Simulation summary

Formula	System	Functional	Remark	hop distance over the barrier [Å]	Maximum net displacement of a glass atom in the jump over the barrier [Å]	Single-hop migration barrier from the shallower site (coarser settings) [eV]	Migration energy Em for that individual jump from its deeper side, computed with coarser settings [eV]
methylated silica glass (SiCOH) with three Si atoms per methyl group (simulation cell Si30C10O55H30)	one CH4 molecule, at the limiting aperture of a single model cell, centered 1.69 Å from the closest atom of the undeformed glass, with a nearest contact of 1.99 Å from diffusant H to network H	r2SCAN+rVV10	the glass is a bond-switching model; a lower path may be missing	2.7	2.0	0.08	0.46